r²SCAN+U, with Eu²⁺ and U = 5 eV predicts that EuMgHF3 (Cmc2_1) has a position of the lowest unoccupied 4f level (r2SCAN+U) of 12.8 eV and a position of the highest occupied 4f level (r2SCAN+U) of 2.0 eV.
r²SCAN+rVV10 predicts that Ba2AuN (Fd-3m) has a magnetic moment per atom of 0.00 Bohr magnetons per atom.
r²SCAN+U predicts that LiAg3Mn2O6 (C2/m) has a magnetic moment per atom of 0.00 Bohr magnetons per atom.
r²SCAN gives KBa2Nb3O10 (I-4m2) a mass per unit volume of 4.94 g/cc, a decomposition energy (negative if stable) of 28 meV per atom and a cohesive energy of the solid of 6.32 eV atom⁻¹.
r²SCAN gives Rb2Fe4O9 (R-3m) a mass per unit volume of 3.67 g/cc, a cohesive energy of the solid of 4.46 eV atom⁻¹ and a DOS at E_F of 0.36 per eV per atom.
r²SCAN predicts that Cr3VO8 (Immm) has a magnetic moment per atom of 0.58 Bohr magnetons per atom.
r²SCAN+U gives Hg2Ni3F15 (P1) (remark: the magnetic order is undecided) a max. atomic moment of 1.02 Bohr magnetons, a volume magnetization μ_0M of 0.05 T and an energy gain of the FM state over the most stable alternative spin configuration of 0.0 meV per magnetic atom.
r²SCANh gives Li5SbSe4 (Immm) a magnetic moment per atom of 0.00 Bohr magnetons per atom.
GGA-PBE gives rubidium iodide (RbI) (I4/mcm) a theoretical bandgap of 3.73 eV. In experiments on RbI (rock salt, Fm-3m), the band gap is 6.3 eV (mostly low-temperature values).
r²SCAN predicts that Hf2Pd (I4/mmm) has a modulus of rigidity (G) of 57 GPa and a tensile modulus of 152 GPa.
r²SCAN+U gives NaCrTiO4 (P1) a magnetic moment per atom of 0.00 Bohr magnetons per atom.
GGA-PBE predicts that Hf3(BO3)4 (R32) has a mass per unit volume of 5.40 g/cc, a decomposition energy (negative if stable) of 18 meV per atom and a cohesive energy of the solid of 7.17 eV atom⁻¹.
r²SCAN predicts that Tl4Cu2Fe4O9 (C2) has an altermagnetic (AM) stabilisation energy ΔE = min(E_non-AM) − min(E_AM) of 1.1 meV per magnetic atom, an average altermagnetic spin splitting of 0.012 eV and a maximum altermagnetic splitting ΔE_max of 0.10 eV.
r²SCAN gives FrAtBr (P4mm) an average volume per atom of 57.9 Å^3/atom.
r²SCAN gives HfPdSi (Pnma) a modulus of rigidity (G) of 101 GPa and a tensile modulus of 255 GPa.
HSE gives KAgBi2O4 (C2/m) a theoretical bandgap of 3.05 eV.